| Crystal | Method | Result |
|---|---|---|
| vertical ZrSeS/GaS heterostructure of monolayers | r2SCAN+rVV10 | interlayer binding energy 13.0 meV/Å^2; vertical distance between the layers 3.41 Å; interlayer dipole step 0.0663 eV |
| F-43m BAs(111)B on Fm-3m Tl2PtCl6(111) | r2SCAN+rVV10 with HSE06 band edges | valence-band offset (BAs minus Tl2PtCl6) 1.62 eV; conduction-band offset (BAs minus Tl2PtCl6) 0.811 eV |
| AlN (11-20) (P6_3mc) on a Rb2PtC2 (10-10) (P-3m1) substrate | r2SCAN+rVV10 | work of interfacial separation 0.342 J/m2; shortest interatomic distance across the interface 3.05 Å; dipole potential step across the interface 1.29 eV |
| SrSb2O6 (11-20) (P-31m) on a Mg4Ta2O9 (0001) (P-3c1) substrate | r2SCAN+rVV10 | work of interfacial separation 1.12 J/m2; shortest interatomic distance across the interface 1.96 Å; dipole potential step across the interface 1.30 eV |